Q: What does PBEsol give for ordered GaAs0.25P0.75 in P-43m?
A: The lattice constant a is 5.493 Å, the density is 4.477 g/cm³ and the mean distance to the nearest neighbour is 2.372 Å.

Q: What does PET-OMAD-S (machine-learned potential) give for TaNbFe4In2 in R-3m (+2.4% biaxial (0001) strain at constant perpendicular cell length)?
A: The energy relative to the unstrained cell is 22.45 meV/atom and the mean in-plane stress, positive in tension is 10.22 GPa.

Q: What does PBEsol give for SrZrPt4 in F-43m ((110)-plane biaxial strain: +0.75%)?
A: The volume is 18.3 Å³/atom.

Q: What does PBE+D3(BJ) give for NbMoSe2Te2 in P-6m2 (at 1.5 GPa) (remark: doubtful: the average over energy may be far from the value at the Fermi level itself, and can even change the other way)?
A: The density of states within about 0.2 eV of the Fermi level is 0.827 states/eV per atom.